Simulation summary

Task: estimate the LAK result for Al2InGaO6 [R3] (at 6 GPa).
Answer: conduction-band effective mass 0.33 m_e

Task: estimate the DFT (PBE) result for zinc silicon nitride [P3m1] (-1% [0001] uniaxial strain).
Answer: conduction-band effective mass 0.22 m_e

Q: What does GLLB-SC give for ZnCdMg4As4 [Pm]?
A: The conduction-band effective mass is 0.08 m_e.

Q: What does GLLB-SC give for Tl3SbTe3 [R3m]?
A: The conduction-band effective mass is 0.22 m_e.

Task: estimate the optB88-vdW result for InGaO3 [R32] (-1.5% biaxial strain in the (11-20) plane, other dimensions held).
Answer: conduction-band effective mass 0.18 m_e

Q: What does BLYP give for thorium titanate [C2/c] (+1% [010] uniaxial strain)?
A: The conduction-band effective mass is 3.20 m_e.

Task: estimate the vdW-DF result for ZrSn3S4Se4 [P-3m1] (lattice parameters set to Sn3GeS4Se4 values).
Answer: conduction-band effective mass 0.49 m_e

Q: What does DFT (PBE) give for Ag3Na3Tl2Se4 [Cm] (remark: doubtful)?
A: The conduction-band effective mass is 0.59 m_e.

Task: estimate the DFT (PBE) result for TaSn2ScO6 [Pmm2].
Answer: conduction-band effective mass 0.37 m_e

Task: estimate the DFT (PBEsol) result for Ba3GeSe4 [P4/mmm] (on the lattice of Pb3GeSe4).
Answer: conduction-band effective mass 0.30 m_e

Task: estimate the r2SCAN meta-GGA result for V4BiLiO12 [P-1] (under 5 GPa pressure) (remark: doubtful).
Answer: conduction-band effective mass 2.19 m_e

Q: What does PBE+D3 give for Zn2Ca2S3Se [P3m1]?
A: The conduction-band effective mass is 0.22 m_e.

Task: estimate the DFT (PBEsol) result for TiSi2O6 [C222] (remark: doubtful).
Answer: conduction-band effective mass 3.17 m_e

Q: What does DFT (PBE) give for GaIn3P4 [Cm]?
A: The conduction-band effective mass is 0.06 m_e.

Task: estimate the DFT (PBEsol) result for AlIn2Cu3O6 [C2/m] (+1% [100] uniaxial strain).
Answer: conduction-band effective mass 0.50 m_e

Q: What does r2SCAN meta-GGA give for SnPbCs2Br6 [Fm-3m] (+0.8% [001] uniaxial strain) (remark: doubtful: the result may have an error that comes from the set-up or the analysis)?
A: The conduction-band effective mass is 0.20 m_e.

Task: estimate the DFT (PBEsol) result for SnSi3 [P3] (remark: doubtful: the gap is so narrow that the bands may be inverted).
Answer: conduction-band effective mass 0.28 m_e

Q: What does PBE+D3(BJ) give for Mo3WS4Se4 [P3m1] (under +3.6% shear between [11-20] and [1-100]) (remark: doubtful: the gap is so narrow that the bands may be inverted)?
A: The conduction-band effective mass is 0.63 m_e.

Task: estimate the r2SCAN meta-GGA result for In5AlSb6 [P-4m2] (at 6 GPa).
Answer: conduction-band effective mass 0.07 m_e

Task: estimate the PBE+D3(BJ) result for NbS2Cl2 [C2/m] (-2.4% uniaxial strain along [100]).
Answer: conduction-band effective mass 0.90 m_e

Task: estimate the DFT (PBE) result for WAs2O7 [P21/c] (biaxially strained by +0.8% in the (010) plane).
Answer: conduction-band effective mass 1.05 m_e

Q: What does DFT (PBE) give for VAu3Se3S [R3m] (remark: doubtful)?
A: The conduction-band effective mass is 1.60 m_e.

Task: estimate the DFT (PBE) result for Al2Ga3Sb5 [R3m] (under 1.5 GPa pressure) (remark: doubtful: the gap is so narrow that the bands may be inverted).
Answer: conduction-band effective mass 0.02 m_e

Task: estimate the WC result for SnGeSi2O8 [P2/m].
Answer: conduction-band effective mass 0.29 m_e

Q: What does DFT (PBEsol) give for ZnMgSe2 [R3m]?
A: The conduction-band effective mass is 0.13 m_e.

Experimentally, SnO2 (P42/mnm) at ambient pressure has an electron mass of 0.3 m_e (density-of-states).
Task: estimate the LDA (VWN) result for rutile tin dioxide (under 8 GPa pressure).
Answer: conduction-band effective mass 0.19 m_e

Q: What does DFT (PBE) give for Al3PAsSb [Imm2] (remark: doubtful)?
A: The conduction-band effective mass is 0.18 m_e.

Task: estimate the DFT (PBEsol) result for AlGa2PAs2 [C2] (biaxially strained by +0.75% in the (001) plane).
Answer: conduction-band effective mass 0.08 m_e

As measured, unstrained TiO2 (anatase, I41/amd) has an electron mass of 1 m_e (single crystal).
Task: estimate the DFT (PBEsol) result for anatase titanium dioxide [I41/amd] (biaxially strained by +1.2% in the (001) plane).
Answer: conduction-band effective mass 0.56 m_e

Task: estimate the DFT-LDA result for In2Ga3N5 [R3m].
Answer: conduction-band effective mass 0.07 m_e

Q: What does DFT (PBEsol) give for VAlSr2O6 [Fm-3m]?
A: The conduction-band effective mass is 1.18 m_e.

Task: estimate the r2SCAN meta-GGA result for pyrochlore Pb2Ta2O7 [Fd-3m] (at 12 GPa).
Answer: conduction-band effective mass 0.90 m_e